Relaxed structures from a DFT study of the reaction O-AlCl2* + H2O2 → O-AlCl(OOH)* + HCl (co-reactant's ligand exchange; following O-H* + AlCl3 → O-AlCl2* + HCl; the grafted Al is bonded to one O and one OH of the surface) on α-cristobalite SiO2(101) with 4.9 single silanols per nm²

They can include metastable forms, forms that only their symmetry keeps from distorting, and reference structures, such as a clean host or a free molecule. Many lattices were held, and may come from another functional. Learned potentials proposed many of the starting structures, and made any amorphous part.

A slab (1 Al, 1 Cl, 16 H, 66 O and 32 Si atoms), relaxed in r2SCAN+rVV10 with the first 40 atoms held:
116
Lattice="12.8567 0 0 -2.0524 12.6918 0 0 0 25" pbc="T T F"
H 7.08 2.814 6
H 3.353 5.987 6
H -0.375 9.16 6
H 8.755 12.333 6
H 1.73 0.184 6.474
H 10.859 3.357 6.474
H 7.132 6.53 6.474
H 3.405 9.703 6.474
O 5.86 1.102 7.332
O 2.133 4.275 7.332
O 11.262 7.448 7.332
O 7.535 10.621 7.332
Si 6.589 2.542 7.355
Si 2.862 5.715 7.355
Si -0.866 8.888 7.355
Si 8.264 12.061 7.355
Si 2.254 0.294 7.843
O 9.266 0.518 7.774
Si 11.383 3.467 7.843
O 5.539 3.691 7.774
Si 7.656 6.64 7.843
O 1.812 6.864 7.774
Si 3.929 9.813 7.843
O 10.942 10.037 7.774
O 0 2.816 7.898
O 9.129 5.989 7.898
O 5.402 9.162 7.898
O 1.675 12.335 7.898
Si 5.232 0.017 8.345
O 2.383 1.84 8.29
Si 1.505 3.19 8.345
O 11.512 5.013 8.29
Si 10.634 6.363 8.345
O 7.785 8.186 8.29
Si 6.907 9.536 8.345
O 4.058 11.358 8.29
O 7.806 2.577 8.414
O 4.078 5.75 8.414
O 0.351 8.923 8.414
O 9.48 12.096 8.414
Si 1.644 8.062 8.845
Si 9.106 1.719 8.857
O 10.409 2.672 8.868
Si 5.377 4.897 8.861
O 6.684 5.846 8.865
O 2.954 9.014 8.869
Si 10.784 11.238 8.855
O -0.775 12.199 8.863
O 5.234 0.66 9.83
O 1.532 3.84 9.818
O 10.639 7.004 9.826
O 6.982 10.161 9.827
O 1.39 7.44 10.311
O 8.911 1.149 10.364
O 5.177 4.383 10.382
O 10.624 10.661 10.353
O 0.052 2.182 11.214
O 5.508 8.473 11.206
O 1.701 11.707 11.24
Si 4.548 0.419 11.27
Si 0.845 3.595 11.251
O 9.217 5.331 11.264
Si 9.984 6.762 11.278
Si 6.309 9.876 11.256
O 5.266 11.091 11.534
O -0.174 4.803 11.577
O 8.962 7.964 11.627
O 3.584 1.647 11.655
Si 1.901 7.668 11.827
Si 9.39 1.352 11.902
Si 5.638 4.586 11.927
Si 11.089 10.89 11.892
O 3.373 7.026 11.996
O 7.109 3.968 12.148
O 2.057 9.239 12.136
O 10.866 0.764 12.152
O -0.31 10.268 12.185
O -1.653 12.464 12.239
O 9.448 2.907 12.314
Si 4.873 7.505 12.346
O 5.749 0.388 12.378
Si 12.42 1.143 12.368
O 1.995 3.614 12.384
Si 8.658 4.316 12.406
O 5.738 6.139 12.384
O 11.156 6.789 12.391
O 7.414 9.902 12.431
Si 1.255 10.624 12.382
Si 5.027 12.228 12.635
Si -0.392 5.911 12.742
O 8.347 0.499 12.832
Si 3.322 2.784 12.79
O 0.885 6.907 12.831
Si 8.783 9.088 12.793
O 10.002 10.146 12.822
O 4.593 3.78 12.862
O 4.945 8.376 13.723
O -0.197 1.843 13.821
O 1.666 11.217 13.808
O 8.853 5.008 13.864
O 4.63 11.344 14.031
H 5.031 10.446 14.067
H 0.702 1.779 14.177
O 2.933 2.137 14.221
H 9.758 5.065 14.202
O -0.719 5.175 14.155
H -0.398 4.272 14.274
H 8.362 7.51 14.319
O 8.684 8.416 14.255
H 4.214 8.27 14.374
H 3.579 1.627 14.736
Al 2.949 11.319 14.93
O 2.769 8.734 15.225
H 2.335 8.249 15.94
Cl 5.029 0.447 16.014
O 3.224 9.923 15.963

A slab (1 Al, 1 Cl, 16 H, 66 O and 32 Si atoms), relaxed in r2SCAN+rVV10 with the first 40 atoms held:
116
Lattice="12.8567 0 0 -2.0524 12.6918 0 0 0 25" pbc="T T F"
H 7.08 2.814 6
H 3.353 5.987 6
H -0.375 9.16 6
H 8.755 12.333 6
H 1.73 0.184 6.474
H 10.859 3.357 6.474
H 7.132 6.53 6.474
H 3.405 9.703 6.474
O 5.86 1.102 7.332
O 2.133 4.275 7.332
O 11.262 7.448 7.332
O 7.535 10.621 7.332
Si 6.589 2.542 7.355
Si 2.862 5.715 7.355
Si -0.866 8.888 7.355
Si 8.264 12.061 7.355
Si 2.254 0.294 7.843
O 9.266 0.518 7.774
Si 11.383 3.467 7.843
O 5.539 3.691 7.774
Si 7.656 6.64 7.843
O 1.812 6.864 7.774
Si 3.929 9.813 7.843
O 10.942 10.037 7.774
O 0 2.816 7.898
O 9.129 5.989 7.898
O 5.402 9.162 7.898
O 1.675 12.335 7.898
Si 5.232 0.017 8.345
O 2.383 1.84 8.29
Si 1.505 3.19 8.345
O 11.512 5.013 8.29
Si 10.634 6.363 8.345
O 7.785 8.186 8.29
Si 6.907 9.536 8.345
O 4.058 11.358 8.29
O 7.806 2.577 8.414
O 4.078 5.75 8.414
O 0.351 8.923 8.414
O 9.48 12.096 8.414
Si 1.645 8.061 8.845
Si 9.107 1.72 8.855
O 10.409 2.674 8.868
Si 5.378 4.896 8.856
O 6.682 5.849 8.865
O 2.953 9.014 8.869
Si 10.784 11.237 8.855
O -0.774 12.198 8.864
O 5.235 0.667 9.824
O 1.536 3.829 9.825
O 10.65 7.01 9.821
O 6.941 10.163 9.835
O 1.395 7.435 10.309
O 8.921 1.151 10.363
O 5.189 4.359 10.368
O 10.62 10.655 10.35
O 0.065 2.166 11.226
O 9.217 5.334 11.238
O 5.494 8.49 11.25
O 1.742 11.686 11.237
Si 4.546 0.422 11.26
Si 0.857 3.58 11.262
Si 9.99 6.761 11.268
Si 6.303 9.89 11.287
O 3.557 1.632 11.635
O -0.166 4.786 11.586
O 8.968 7.96 11.616
O 5.269 11.101 11.622
Si 1.91 7.646 11.825
Si 9.412 1.363 11.896
Si 5.655 4.557 11.909
Si -1.75 10.871 11.885
O 3.38 6.993 11.993
O 7.13 3.946 12.137
O 2.076 9.212 12.15
O -0.285 10.252 12.149
O 10.877 0.753 12.154
O -1.64 12.444 12.24
O 9.491 2.922 12.295
Si 4.88 7.47 12.35
O 5.749 0.441 12.364
Si 12.435 1.123 12.375
O 2.001 3.595 12.405
Si 8.677 4.316 12.386
O 5.756 6.112 12.354
O 11.158 6.779 12.385
O 7.443 9.913 12.429
Si 1.278 10.604 12.374
Si -0.391 5.902 12.742
Si 5.022 12.29 12.667
O 8.354 0.549 12.839
Si 3.334 2.761 12.791
O 4.611 3.754 12.841
O 0.89 6.889 12.828
Si 8.797 9.077 12.788
O 10.031 10.119 12.823
O 4.977 8.307 13.745
O -0.183 1.805 13.835
O 8.88 5.016 13.842
O 1.665 11.187 13.804
O 4.59 11.553 14.128
H 0.713 1.726 14.196
O 3.016 2.104 14.228
H 9.788 5.043 14.178
O -0.744 5.176 14.156
O 8.672 8.388 14.241
H -0.37 4.301 14.313
H 8.486 7.443 14.278
H 5.075 10.741 14.359
H 4.481 8.038 14.524
H 3.711 1.596 14.7
Al 2.844 11.515 14.992
O 4.85 0.507 15.565
Cl 3.401 9.923 16.304
O 1.648 12.542 16.283
H 1.979 12.537 17.195

A slab (1 Al, 1 Cl, 16 H, 66 O and 32 Si atoms), relaxed in r2SCAN+rVV10 with the first 40 atoms held:
116
Lattice="12.8567 0 0 -2.0524 12.6918 0 0 0 25" pbc="T T F"
H 7.08 2.814 6
H 3.353 5.987 6
H -0.375 9.16 6
H 8.755 12.333 6
H 1.73 0.184 6.474
H 10.859 3.357 6.474
H 7.132 6.53 6.474
H 3.405 9.703 6.474
O 5.86 1.102 7.332
O 2.133 4.275 7.332
O 11.262 7.448 7.332
O 7.535 10.621 7.332
Si 6.589 2.542 7.355
Si 2.862 5.715 7.355
Si -0.866 8.888 7.355
Si 8.264 12.061 7.355
Si 2.254 0.294 7.843
O 9.266 0.518 7.774
Si 11.383 3.467 7.843
O 5.539 3.691 7.774
Si 7.656 6.64 7.843
O 1.812 6.864 7.774
Si 3.929 9.813 7.843
O 10.942 10.037 7.774
O 0 2.816 7.898
O 9.129 5.989 7.898
O 5.402 9.162 7.898
O 1.675 12.335 7.898
Si 5.232 0.017 8.345
O 2.383 1.84 8.29
Si 1.505 3.19 8.345
O 11.512 5.013 8.29
Si 10.634 6.363 8.345
O 7.785 8.186 8.29
Si 6.907 9.536 8.345
O 4.058 11.358 8.29
O 7.806 2.577 8.414
O 4.078 5.75 8.414
O 0.351 8.923 8.414
O 9.48 12.096 8.414
Si 9.108 1.722 8.849
Si 1.646 8.061 8.846
O 10.409 2.676 8.867
Si 5.377 4.893 8.855
O 6.68 5.848 8.865
O 2.952 9.018 8.868
Si 10.786 11.237 8.855
O -0.774 12.2 8.863
O 5.238 0.679 9.819
O 1.544 3.848 9.814
O 10.632 7.011 9.825
O 6.92 10.154 9.839
O 1.411 7.439 10.315
O 8.935 1.137 10.35
O 5.181 4.318 10.352
O 10.641 10.659 10.357
O 0.096 2.182 11.215
O 1.77 11.684 11.231
Si 4.56 0.427 11.258
Si 0.872 3.604 11.254
O 9.195 5.382 11.285
Si 9.99 6.794 11.289
O 5.478 8.51 11.315
Si 6.291 9.903 11.3
O -0.157 4.801 11.584
O 8.992 8.013 11.648
O 5.271 11.133 11.63
O 3.554 1.618 11.652
Si 1.937 7.639 11.829
Si 9.459 1.387 11.864
Si 5.68 4.521 11.883
Si -1.718 10.889 11.887
O 3.402 6.987 12.003
O 10.915 0.758 12.126
O 7.148 3.883 12.086
O 9.55 2.949 12.225
O 2.109 9.209 12.157
O -0.255 10.266 12.163
O -1.597 12.464 12.227
O 5.803 6.082 12.276
O 5.766 0.459 12.358
Si 12.468 1.138 12.361
O 2.028 3.625 12.384
Si 8.676 4.306 12.385
O 11.175 6.798 12.388
Si 4.91 7.424 12.393
O 7.451 9.966 12.421
Si 1.313 10.602 12.366
Si 5.065 12.349 12.65
Si -0.378 5.914 12.746
O 8.4 0.596 12.826
Si 3.341 2.772 12.782
O 4.64 3.731 12.842
O 0.905 6.899 12.829
Si 8.806 9.145 12.803
O 10.065 10.154 12.84
O -0.165 1.822 13.822
O 1.739 11.196 13.792
O 8.803 4.91 13.88
O 5.08 8.016 13.883
H 0.735 1.775 14.178
O 2.953 2.134 14.221
H 9.688 5.116 14.208
O -0.715 5.185 14.159
O 4.689 11.692 14.16
H -0.384 4.29 14.295
O 8.67 8.519 14.285
H 4.378 8.486 14.371
H 7.889 7.985 14.467
H 3.572 1.599 14.739
H 5.376 11.223 14.666
Al 3.008 11.276 14.926
O 3.471 9.661 15.492
O 4.74 10.023 16.161
Cl 4.731 0.139 16.321
H 4.546 9.77 17.073
